Calculated properties

formula & case & theory & length of the new Sn-Si bond in the product [Å] & length of the new H-Si bond in the product [Å] \\
\hline
otherwise H-covered Si(110) & reaction SnH4(g) → SnH3* + H* (dissociative adsorption) at two bonded surface atoms (bare Si and bare Si), 1.25 nm² cell & r2SCAN+rVV10 & 2.59 & 1.50 \\